crystal; symmetry; case; method; E_surf [J/m²]
Ni5Rh4; I4/mmm; (100)-oriented surface; DFT-LDA; 2.82
Bi3OTe3; P63/m; (11-22)-oriented surface; r2SCAN+rVV10; 0.41
GdAuTe2; C2/m; (111)-oriented surface; DFT (r2SCAN); 0.16
HfSe2S; P21/m; (10-2)-oriented surface; r2SCAN+rVV10; 0.29
BaAg2GeTe4; I222; (001) surface; DFT (r2SCAN); 0.27
B2 ScCu; -; (211)-oriented surface; r2SCAN+rVV10; 1.71
Mg3OsO6; R-3; (21-31)-oriented surface; DFT (r2SCAN); 1.16
Ac6OsO12; R-3; (10-10)-oriented surface; DFT (r2SCAN); 0.79